First-principles data

Pb2AlTaO6 (#225), neutral missing Pb atom (v_Pb), 30-atom cell, from the pure elements by DFT (PBEsol) => defect formation energy 4.13 eV
ordered In0.4Ga0.6P (#5), neutral missing P atom (v_P) (site 1 of 3), 30-atom cell, from the pure elements by DFT (LDA) (remark: doubtful: it includes the strain energy of another functional's geometry) => defect formation energy 3.04 eV
La2NiCuSi4 (#38), neutral Si on the Ni site (Si_Ni), 32-atom cell, from the pure elements by DFT (LDA) (remark: doubtful: it includes the strain energy of another functional's geometry) => defect formation energy 1.24 eV
Y3Rh2AuIn3 (#157), neutral In on the Rh site (In_Rh), 27-atom cell, from the pure elements by SCAN+rVV10 (remark: doubtful: it includes the strain energy of another functional's geometry) => defect formation energy 0.25 eV
HfTa2Nb3N6 (#187), neutral C interstitial defect (C_i), 48-atom cell, from the pure elements by hybrid DFT (HSE06) (remark: doubtful: it includes the strain energy of another functional's geometry) => defect formation energy 5.14 eV
U3As4 (#220), neutral C interstitial defect (C_i), 28-atom cell, As-rich by PET-OMat-S (machine-learned potential) => defect formation energy 1.80 eV
TiAl3N4 (#139), neutral missing N atom (v_N) (next to 5 Al and 1 Ti), 40-atom cell, from the pure elements by PET-OMat-S (machine-learned potential) => defect formation energy 4.06 eV
ScZrSi (#189), neutral Sc on the Si site (Sc_Si) (next to 6 Sc and 3 Zr), 27-atom cell, from the pure elements by DFT (r2SCAN) => defect formation energy 3.73 eV
Ta2NbWCo8 (#156), neutral missing Ta atom (v_Ta) (next to 12 Co, 3 Ta and 1 W), 36-atom cell, from the pure elements by r2SCAN+rVV10 (remark: doubtful: it includes the strain energy of another functional's geometry) => defect formation energy 2.84 eV
Y3Ru3Zn8 (C2/m), neutral Ru interstitial, 28-atom cell, from the pure elements by r2SCAN+D3(BJ) => defect formation energy 1.07 eV
Zr4CuC2 (#63), neutral B interstitial defect (B_i), 28-atom cell, from the pure elements by hybrid DFT (HSE06) (remark: doubtful: it includes the strain energy of another functional's geometry) => defect formation energy 0.98 eV
Ti4Nb3Pd (#47), neutral missing Nb atom (v_Nb) (site 2 of 2), 32-atom cell, from the pure elements by PET-MAD-S 1.6 (machine-learned potential) => defect formation energy 1.53 eV